First-principles data

We ran an independent-particle absorption spectrum (r2SCAN+rVV10, shifted to HSE06's gap) on KZnP (P63/mmc, hexagonal) (gap: HSE06, wavelength: 589, thickness: 500) and found that its calculated absorption onset offset E_onset − E_g is 0.05 eV, its refractive index n (λ = 589 nm) is 2.97 and its birefringence at a wavelength of 589 nm is 0.935.

When LiCu2P (P-3m1) is calculated with DFT-LDA, the net magnetization is 0.00 μ_B/atom.

When Al5AsP4 (Cmc21, orthorhombic) is calculated with HSEsol, the cell volume per atom is 20.7 Å3/atom.

We ran r2SCAN meta-GGA on PdPt4Ag5F2 (P-3m1) and found that its cell volume per atom is 14.9 Å3/atom.

When a (100) slab of RbRhSnO4 (P21/m, monoclinic) is calculated with r2SCAN meta-GGA, the surface energy σ is 1.15 J m⁻².

When Sc2Mn3Ge (Ama2, orthorhombic) is calculated with r2SCAN meta-GGA, the elastic shear modulus is 66 GPa and the Young's modulus E is 151 GPa.

When BaSrTeS (R3m) is calculated with HSE06+D3, the calculated bandgap is 2.22 eV.

When Ba3SnSi3Se (Cmce, orthorhombic) (spin-unpolarized) is calculated with r2SCAN+rVV10, the cell volume per atom is 31.5 Å3/atom.